According to RPBE//r2SCAN+rVV10, the etch step CF4(g) → CF3 (on 1 Ir and 1 O) + F (on 1 Ir) (CF4 breaking its C-F bond) on (110)-oriented IrO2 with a clean surface (surface area of 1.20 nm² per cell) (remark: not checked against measurements) has an adsorption energy before reaction (negative if bound) of 0.33 eV.
According to scalar-relativistic Hartree-Fock, a pair of neutral Br and Pb atoms in vacuum (lowest-lying state found, central collision (b = 0), energy in the centre-of-mass frame) (remark: not checked against measurements; lacks spin-orbit coupling, which matters here) has a distance of closest approach (at 1 eV) of 2.069 Å, a distance of closest approach (at 3 eV) of 1.968 Å, a distance of closest approach (at 10 eV) of 1.771 Å, a distance of closest approach (at 30 eV) of 1.524 Å and a distance of closest approach (at 100 eV) of 1.223 Å.
According to PBEsol on HSE06 geometries, Ti on Hf's site (charge -4; spin moment 2 μB; at the interface; nearest its centre are Ti at 0.0 Å, O at 2.1 Å and O at 2.2 Å) in a stack of HfO2 on SiO2 (both amorphous) (remark: atoms' shifts narrowly missed their lab check; one small model of the interface; includes a wider rearrangement of the stack; atoms move off their sites) has an initial-state O 1s binding-energy shift caused by the defect (one atom 2.7 Å from the defect's centre) of -1.35 eV, an initial-state Hf 4f binding-energy shift caused by the defect (one atom 2.9 Å from the defect's centre) of -1.08 eV, an initial-state Si 2p binding-energy shift caused by the defect (one atom 2.9 Å from the defect's centre) of -1.09 eV, an initial-state Hf 4f binding-energy shift caused by the defect (one atom 3.2 Å from the defect's centre) of -0.77 eV, an initial-state O 1s binding-energy shift caused by the defect (one atom 3.4 Å from the defect's centre) of -1.17 eV and an initial-state Si 2p binding-energy shift caused by the defect (one atom 3.6 Å from the defect's centre, the lower in value of 2 sorts there) of -0.99 eV.
At the LAK level, an amorphous Al2O3 film with Pt(111) top and bottom electrodes (heterointerface 1) (remark: one small model of the interface; run without spin; the same calculation in HSE06 failed its lab check on electron barriers) shows a hole barrier from the Fermi level to the oxide's VBM of 1.80 eV.
According to rev-vdW-DF2, Y_ad on free-standing ML 2H-MoTe2 (remark: not checked against measurements) has a formation energy when neutral (from hcp Y) of 2.33 eV.
According to DD-PBE0, a peroxo species hosting self-trapped holes (charge state +2) in amorphous In-Ga-Zn-O (cation composition 5:1:6) (localized within a few Å of a VBM O site, initial d(O–Zn) = 1.89, 1.93, 1.95, 2.04 Å) (remark: a learned potential made the glass; not checked against measurements, and a related check on crystals missed; one site in one model) has a transition level below conduction band (+2/0) of 1.76 eV and a transition level above valence band (+2/0) of 1.19 eV.
According to PBEsol on r2SCAN geometries, one impact of a neutral 25 eV Ar atom on clean Si0.5Ge0.5(100)-p(2×2) surface with buckled dimers (incident along the normal, aimed at a point 0.1 Å from the middle of the widest gap between the top atoms, on a line that passes 0.51 Å from Ge 2.9 Å below the top and 1.52 Å from Ge 4.3 Å below the top, slab at 0 K, at the moment of the greatest force on the projectile) (remark: not checked against measurements; one trajectory, not a mean) has a potential energy (relative to the slab at rest and the projectile far away) of 14.47 eV.
At the BEEF-vdW on rescaled rev-vdW-DF2 geometries level, Ti in place of one Ru atom in the top plane of the Ru(10-10) surface (remark: the same calculation in rev-vdW-DF2 missed its lab check on pure metals) shows a substitution energy (Ti taken from solid Ti, Ru returned to solid Ru) of -1.57 eV and a segregation energy (from the like site 4.6 Å deep, negative if this site is favored) of -0.47 eV.